Ca2ZnO3 (P-3m1) was studied in PBEsol, where its shear modulus (VRH average) equals 47.77 GPa, its modulus of elasticity (Hill average) equals 128.0 GPa, its single-crystal elastic constant C11 equals 208.7 GPa, its single-crystal elastic constant C12 equals 114.9 GPa and its single-crystal elastic constant C13 equals 80.61 GPa.
Within PET-OMat-S (machine-learned potential), rhombohedral Be2Zn5S5Se2 (R3m, No. 160) is found to have a shear modulus (VRH average) of 34.84 GPa, a modulus of elasticity (Hill average) of 89.47 GPa, a single-crystal elastic constant C11 of 116.8 GPa, a single-crystal elastic constant C12 of 44.91 GPa, a single-crystal elastic constant C13 of 38.95 GPa and a single-crystal elastic constant C33 of 143.9 GPa.
Within MACE-MPA-0 (machine-learned potential), trigonal Hf6PbAs2 (P3, No. 143) is found to have a shear modulus (VRH average) of 56.15 GPa, a modulus of elasticity (Hill average) of 148.2 GPa, a single-crystal elastic constant C11 of 199.4 GPa, a single-crystal elastic constant C12 of 114.7 GPa, a single-crystal elastic constant C13 of 106.0 GPa and a single-crystal elastic constant C33 of 181.1 GPa.
Rb3TaSeTe3 (R3m) was studied in PET-OMat-S (machine-learned potential), where its shear modulus (VRH average) equals 4.52 GPa, its modulus of elasticity (Hill average) equals 11.89 GPa, its single-crystal elastic constant C11 equals 16.30 GPa, its single-crystal elastic constant C12 equals 6.70 GPa, its single-crystal elastic constant C13 equals 7.98 GPa and its single-crystal elastic constant C33 equals 20.06 GPa.
cubic V3IrN (Pm-3m, No. 221) was studied in MACE-MPA-0 (machine-learned potential), where its shear modulus (VRH average) equals 88.56 GPa, its modulus of elasticity (Hill average) equals 234.8 GPa, its single-crystal elastic constant C11 equals 368.4 GPa, its single-crystal elastic constant C12 equals 151.9 GPa, its single-crystal elastic constant C44 equals 77.41 GPa and its Poisson's ratio from the Hill-averaged bulk and shear moduli equals 0.325.
Mo2ZnN (P63/mmc) was studied in PET-OMat-S (machine-learned potential), where its shear modulus (VRH average) equals 71.04 GPa, its modulus of elasticity (Hill average) equals 190.7 GPa, its single-crystal elastic constant C11 equals 282.9 GPa, its single-crystal elastic constant C12 equals 190.3 GPa, its single-crystal elastic constant C13 equals 139.1 GPa and its single-crystal elastic constant C33 equals 307.2 GPa.
Within PET-MAD-S 1.6 (machine-learned potential), tetragonal ordered Hf0.2Zr0.8N (I4/mmm, No. 139) is found to have a shear modulus (VRH average) of 132.0 GPa, a modulus of elasticity (Hill average) of 327.7 GPa, a single-crystal elastic constant C11 of 376.8 GPa, a single-crystal elastic constant C12 of 181.5 GPa, a single-crystal elastic constant C13 of 75.52 GPa and a single-crystal elastic constant C33 of 482.0 GPa.
monoclinic La2Pd4Pt2Al (C2/m, No. 12) was studied in PET-OMat-S (machine-learned potential), where its shear modulus (VRH average) equals 38.92 GPa, its modulus of elasticity (Hill average) equals 105.1 GPa, its Poisson's ratio from the Hill-averaged bulk and shear moduli equals 0.350, its vL (polycrystal) equals 3.974 km/s, its polycrystalline shear wave velocity equals 1.911 km/s and its Debye temperature from elastic constants equals 238.1 K.
Within Stillinger-Weber (force field), Cd4Zn2S3Te3 (P3m1) is found to have a shear modulus (VRH average) of 28.62 GPa, a modulus of elasticity (Hill average) of 73.46 GPa, a single-crystal elastic constant C11 of 94.18 GPa, a single-crystal elastic constant C12 of 36.09 GPa, a single-crystal elastic constant C13 of 35.78 GPa and a single-crystal elastic constant C33 of 105.5 GPa.
rhombohedral Be3HgZn3S7 (R3m, No. 160) was studied in PET-OMat-S (machine-learned potential), where its shear modulus (VRH average) equals 36.36 GPa, its modulus of elasticity (Hill average) equals 93.35 GPa, its single-crystal elastic constant C11 equals 116.7 GPa, its single-crystal elastic constant C12 equals 43.44 GPa, its single-crystal elastic constant C13 equals 43.20 GPa and its single-crystal elastic constant C33 equals 160.5 GPa.
hexagonal Ta4GaGeC2 (P-6m2, No. 187) was studied in MACE-MPA-0 (machine-learned potential), where its shear modulus (VRH average) equals 109.0 GPa, its modulus of elasticity (Hill average) equals 278.9 GPa, its single-crystal elastic constant C11 equals 351.9 GPa, its single-crystal elastic constant C12 equals 141.0 GPa, its single-crystal elastic constant C13 equals 155.6 GPa and its single-crystal elastic constant C33 equals 291.3 GPa.
FePt6Pd (P4/mmm) was studied in EAM (force field), where its shear modulus (VRH average) equals 70.44 GPa, its modulus of elasticity (Hill average) equals 195.0 GPa, its single-crystal elastic constant C11 equals 352.3 GPa, its single-crystal elastic constant C12 equals 252.8 GPa, its single-crystal elastic constant C13 equals 246.4 GPa and its single-crystal elastic constant C33 equals 327.8 GPa.
orthorhombic Ti5Tl3 (Cmmm, No. 65) was studied in PET-OMat-S (machine-learned potential), where its shear modulus (VRH average) equals 26.18 GPa, its modulus of elasticity (Hill average) equals 71.86 GPa, its Poisson's ratio from the Hill-averaged bulk and shear moduli equals 0.372, its vL (polycrystal) equals 3.747 km/s, its polycrystalline shear wave velocity equals 1.691 km/s and its Debye temperature from elastic constants equals 211.6 K.
Within MACE-MPA-0 (machine-learned potential), orthorhombic LaBiFe2O6 (Pmn2_1, No. 31) is found to have a shear modulus (VRH average) of 62.92 GPa, a modulus of elasticity (Hill average) of 165.9 GPa, a highest zone-center phonon frequency of the computed cell of 520.3 cm-1, a Poisson's ratio from the Hill-averaged bulk and shear moduli of 0.318, a vL (polycrystal) of 5.672 km/s and a polycrystalline shear wave velocity of 2.928 km/s.
tetragonal YAuZn2Ge (I4mm, No. 107) was studied in PET-OMat-S (machine-learned potential), where its shear modulus (VRH average) equals 37.76 GPa, its modulus of elasticity (Hill average) equals 98.68 GPa, its single-crystal elastic constant C11 equals 125.0 GPa, its single-crystal elastic constant C12 equals 64.25 GPa, its single-crystal elastic constant C13 equals 59.48 GPa and its single-crystal elastic constant C33 equals 150.8 GPa.
tetragonal Pt3Ni3GeSi5 (P4mm, No. 99) was studied in PET-OMat-S (machine-learned potential), where its shear modulus (VRH average) equals 51.82 GPa, its modulus of elasticity (Hill average) equals 140.2 GPa, its single-crystal elastic constant C11 equals 174.2 GPa, its single-crystal elastic constant C12 equals 146.2 GPa, its single-crystal elastic constant C13 equals 126.4 GPa and its single-crystal elastic constant C33 equals 319.6 GPa.